revPBE run on Co3PtNi3 in R3m, No. 160 finished: magnetization M = 1.03 μB per atom
PET-OMat-S (machine-learned potential) run on PdCoSi4 in P4/mmm finished: single-crystal elastic constant C44 = 47.94 GPa, Poisson's ratio from the Hill-averaged bulk and shear moduli = 0.354, longitudinal sound speed in the polycrystalline material = 5.951 km s⁻¹, speed of sound (shear waves, polycrystal) = 2.832 km s⁻¹, Debye temperature Θ_D from the average sound velocity = 390.3 K
DFT (LDA) run on VPtTe4 in P2/m, No. 10, strained +6.75% in shear between [100] and [010] finished: DOS within ~0.2 eV of E_F = 0.669 states/eV per atom, spin polarisation near the Fermi level = 47.83 %, largest local magnetic moment (spin contribution) = 1.414 μB
PET-OMAD-S (machine-learned potential) run on NbW in R-3m, No. 166 finished: cell volume per atom = 17.0 Å3/atom